DFT results

Compound; Space group; System; Functional; Remark; Result
Ba4SrGe3; I4/mcm; (112) surface; DFT-r2SCAN; on (112), N next to Ba and Sr, H to Ge and Sr; "activation barrier Ea for NH3(ads) dissociation calculated with the r2SCAN functional 0.49 eV; r2SCAN transition-state energy for NH3 dissociation -0.16 eV"
HoNi4Zn; F-43m; (111) surface; DFT-r2SCAN; on the Ni side of (111), nearest to Ni; "activation barrier Ea for NH3(ads) dissociation calculated with the r2SCAN functional 0.78 eV; r2SCAN transition-state energy for NH3 dissociation -0.25 eV; E_ads(dissociated NH3, adjacent fragments, r2SCAN) -1.67 eV"